Calculated properties

At the HSE level, Y2Mo2O7 pyrochlore (at 10 GPa) shows a highest spin magnetic moment among all atomic sites of 1.786 Bohr magnetons.
According to HSE, AgCu5 (R32) has a V/N of 13.1 A^3/atom.
At the PET-OMat-S (machine-learned potential) level, HfPtMn (I4mm) shows a formation energy of -0.54 eV per atom.
According to mBEEF, Hf6NiGa2 (P-62m) has a formation energy of -0.42 eV per atom.
At the r²SCAN level, Pb7Sn2 (P-31m) shows a formation energy of 0.04 eV per atom.
According to r²SCAN+rVV10+SOC, ReCl6 (P-31m) has a net spin moment of 0.14 Bohr magnetons per atom.
At the BEEF-vdW level, Au3AsSe4 (P-43m) shows a B0 of 52 GPa.
At the GGA-PBEsol level, NiPt5 (P4/mmm) shows a V/N of 14.3 A^3/atom.